Calculated properties

Mo3S3Br (R-3), r2SCAN-relaxed structure by LAK + Boltzmann transport with a constant mean free path (remark: the same calculation in r2SCAN missed its lab check; a component's sign depends on the scattering that is assumed) => ordinary Hall coefficient R0 at 295 K in a weak field parallel to a (negative for electron-like carriers) 2.87 ×10⁻¹⁰ m³/C, 295 K low-field ordinary Hall coefficient (B along c, electrons negative, holes positive) 0.704 ×10⁻¹⁰ m³/C, direction-averaged ordinary low-field Hall coefficient RH at 295 K (negative for electrons) 2.15 ×10⁻¹⁰ m³/C
a-Si3N4 with 4.3 NH2/nm² and 4.3 NH/nm², reaction N-H* + HfCpCl3 → N-Hf(C5H5)Cl2* + HCl (HfCpCl3 = trichloro(cyclopentadienyl)hafnium) at a full inhibitor layer of acetic acid (bound by AcOH + NH2* → C2H3O2* + NH3; 4.3 per nm²), less one molecule per cell,, cell footprint 1.16 nm², gas pressure set to 10 Pa by transition-state theory on ωB97M-V//r²SCAN+rVV10 (remark: not checked against measurements; its edge-sharing tetrahedra may be unusually reactive; one patch of a glass that a learned potential made; the slab has a lower form; with estimated vibrations) => log10 of net reaction events per site per second at 150 °C, disregarding competing reactions -8.9, log10 of net reaction events per site per second at 250 °C, disregarding competing reactions -4.8, log10 of net reaction events per site per second at 350 °C, disregarding competing reactions -3.7